Calculated properties

HSE run on La4Sc (R-3m), at 1.5 GPa finished: V/N = 33.9 Å^3/atom
r2SCAN-L run on AlB4N5 (R3m), at 20 GPa finished: computed band gap = 3.10 eV
GGA-PBEsol run on LaGa6Al (P4/mmm) finished: E_form = -0.33 eV per atom
PET-MAD-S 1.6 (machine-learned potential) run on Ba2N2F (C2/c), (001) in-plane biaxial strain of -2% finished: V/N = 20.7 Å^3/atom
r²SCAN run on AuCu5 (P-62m) finished: E_form = 0.00 eV per atom
GGA-PBEsol run on SnSiGe2 (P3m1) finished: V/N = 24.8 Å^3/atom
r²SCAN run on Sr4SbPBr2 (I-4m2) finished: lattice parameter a = 6.382 angstrom, cell parameter along the c axis = 13.46 angstrom, density = 4.018 g/cm³, mean nearest-neighbour (NN) spacing = 3.112 angstrom, distance from bromine to the closest atom in its first coordination shell = 3.193 angstrom, distance from Br to its farthest first-shell neighbor = 3.491 angstrom
PET-OMAD-S (machine-learned potential) run on Ca2SnTe3 (Immm), +1% uniaxial strain along [010] finished: V/N = 31.6 Å^3/atom